Simulation summary

| formula | space group | system | functional | remark | computed E_gap [eV] |
|---|---|---|---|---|---|
| Ti4ZrSe10 | P-3m1, #164 | - | HSE06+D3(BJ) | doubtful | 0.2 |
| Sr4Sb2Se | I4/mmm, #139 | - | HSE | - | 1.2 |
| BaMgAg2V2O8 | P-3 | -0.8% uniaxial strain along [0001] | HSE | - | 4.4 |
| RbLiGeF6 | P312, #149 | +3% equibiaxial strain in (11-20) | r²SCAN | - | 7.1 |
| ZrScC4 | P6/mmm, #191 | - | LAK | - | 0.0 |
| YTeF | P6_3/mmc, #194 | [11-20] axis strained by +3.6%, remaining dimensions unchanged | r²SCAN | - | 0.9 |
| Cu9Se8 | Fm-3m | - | PBEsol+DMFT | - | 0.0 |
| Zr3Si5C6Ge2 | P3m1, #156 | - | r²SCAN-L | - | 0.0 |
| B2NP | P3m1, #156 | - | LDA | - | 0.0 |
| Ta6Pt7 | R-3m, #166 | - | r²SCAN | - | 0.0 |
| Rh3Pt4 | Immm | - | r²SCAN | - | 0.0 |
| C11H20P2O3 | P1, #1 | - | HSE06+D3(BJ) | - | 4.5 |
| Ag2AsOF5 | Imm2, #44 | +2% equibiaxial strain in (001) | LAK | - | 1.8 |
| LaY3Ag2 | P4/mmm, #123 | +2.4% uniaxial deformation along [110] | HSE | - | 0.0 |
| C5H5Cl3Ti | P2_1/m, #11 | under an applied pressure of 2 GPa | LDA | - | 2.4 |
| antiperovskite Sr3SnO | Pm-3m, #221 | -3% equibiaxial strain in (001) | r²SCAN | - | 0.0 |
| ZnHfO3 | R3c | - | HSE | - | 5.4 |
| PdPbS4 | P2/m, #10 | - | LDA | - | 0.0 |
| TiW5 | C2/m, #12 | - | HSE | - | 0.0 |
| Zr3TiO8 | P-43m, #215 | under an applied pressure of 2.5 GPa | DD-r²SCANH | - | 5.6 |
| C20H20S2 | P-1, #2 | under an applied pressure of 1 GPa | rVV10 | - | 2.5 |
| Ir2Ga5 | C2/c | - | HSE03 | - | 0.0 |
| C6H3I3 | P2_12_12_1, #19 | under an applied pressure of 6 GPa | optB86b-vdW | - | 2.5 |
| Fe5Si | C2/m, #12 | NSP calculation | r²SCAN+SOC | - | 0.0 |
| InBrI2 | P-1, #2 | under an applied pressure of 4 GPa | evGW@r²SCAN | - | 2.5 |
| HfTi2Cu | P4/mmm, #123 | - | PBEsol+SOC | - | 0.0 |
| CsGeSbCl6 | P312, #149 | fixed CsGeSbBr6 cell | evGW0@PBEsol | - | 4.8 |
| V5Al2C3 | R-3m, #166 | strained +3% in shear between [1-100] and [11-20] | HSE | - | 0.0 |
| InSbF6 | C2/m, #12 | - | B3LYP | doubtful: the cell may not be fully relaxed | 4.6 |
| CsK2MnSe4 | I-42m, #121 | parallel (FM) spin order | HSE | - | 1.5 |
| CoNi7 | Fm-3m, #225 | -1.5% equibiaxial strain in (001) | GGA-PBEsol | - | 0.0 |
| CH6F6N3As | R-3m | at 6 GPa | HSE06+D3(BJ) | - | 5.1 |